* elementary step NH2* + * → NH* + H* on Mo(321): harmonic transition-state theory on r2SCAN+rVV10//rev-vdW-DF2 (remark: the same calculation in rev-vdW-DF2 missed its lab check on barriers) log10(k1/s⁻¹), forward step, T = 200 °C 3.0, log10(k1/s⁻¹), forward step, T = 300 °C 4.7, log10(k1/s⁻¹), forward step, T = 400 °C 5.9, log10 of the reverse rate constant in s⁻¹ at 300 °C, per site at unit coverages -0.6
* splitting of an adsorbed O2 molecule into 2 O adatoms on O-precovered Ru(0001), initial O coverage 11.8 nm⁻², surface cell area 1.02 nm²: harmonic transition-state theory on rev-vdW-DF2 (remark: this method missed its lab check on clean surfaces' barriers) log10(k1/s⁻¹), forward step, T = 200 °C 11.5, log10(k1/s⁻¹), forward step, T = 300 °C 11.8, log10(k1/s⁻¹), forward step, T = 400 °C 12.0, log10 of the reverse rate constant in s⁻¹ at 300 °C, per site at unit coverages -11.2